DFT results

formula  symmetry  case  theory  result
AuAg₈In₂Sb (gold silver indium antimonide)  Amm2  under biaxial strain of -1.6% in the (001) plane  MACE-MPA-0 (machine-learned potential)  E_strain 2.472 meV per atom; average in-plane normal stress (+ tensile, − compressive) -1.242 GPa
Ba₂TiSnO₆ (barium titanium tin oxide)  P4/mmm  under biaxial strain of -2% in the (110) plane  rigid-ion Morse (force field)  E_strain 8.894 meV per atom; average in-plane normal stress (+ tensile, − compressive) -5.494 GPa
Li6TeO6  R-3  +3.6% biaxial strain in the (0001) plane, other dimensions held  PET-OMAD-S (machine-learned potential)  E_strain 14.08 meV per atom; average in-plane normal stress (+ tensile, − compressive) 5.629 GPa
rutile HfO₂  P4₂/mnm  under biaxial strain of -2% in the (001) plane  DFT-PBE  E_strain 12.30 meV per atom; average in-plane normal stress (+ tensile, − compressive) -7.655 GPa
ordered BaZr₀.₅Ti₀.₅O₃  P4/mmm  ε_[001] = -1%, uniaxial  DFT-PBEsol  E_strain 1.309 meV per atom; longitudinal stress in uniaxial tension (+) or compression (−) -2.888 GPa
1T-HfSe₂  P3̄m1  ε_[112̄0] = -1.5%, uniaxial  PBE+D3(BJ)  E_strain 2.258 meV per atom; longitudinal stress in uniaxial tension (+) or compression (−) -1.787 GPa
ordered W₀.₅Mo₀.₅S₀.₇₅Se₁.₂₅  P3m1  under biaxial strain of -0.75% in the (0001) plane  PET-OMat-S+D3(BJ) (machine-learned potential)  E_strain 1.553 meV per atom; average in-plane normal stress (+ tensile, − compressive) -1.785 GPa
ordered Ge₁.₅Si₁.₅N₄  P6̄  under biaxial strain of +2.4% in the (0001) plane  PET-OMat-S (machine-learned potential)  E_strain 18.11 meV per atom; average in-plane normal stress (+ tensile, − compressive) 10.13 GPa
Ga₂AlN₃ (gallium aluminum nitride)  P3m1  +3% axial strain along [112̄0] at fixed cross-section  CHGNet 0.3.0 (machine-learned potential)  E_strain 8.399 meV per atom; longitudinal stress in uniaxial tension (+) or compression (−) 7.841 GPa
GeNiPtSi  Pm  under biaxial strain of +2% in the (100) plane  PET-OMat-S (machine-learned potential)  E_strain 5.562 meV per atom; average in-plane normal stress (+ tensile, − compressive) 2.959 GPa
Mn-Co-Pd-Ni compound MnCoPdNi  Pmm2  under biaxial strain of +4.5% in the (001) plane  MACE-MPA-0 (machine-learned potential)  E_strain 49.32 meV per atom; average in-plane normal stress (+ tensile, − compressive) 12.52 GPa
GaAl7P8  R3m  +2% biaxial strain in the (11-20) plane, other dimensions held  PET-MAD-S 1.6+D3(BJ) (machine-learned potential)  E_strain 9.937 meV per atom; average in-plane normal stress (+ tensile, − compressive) 3.742 GPa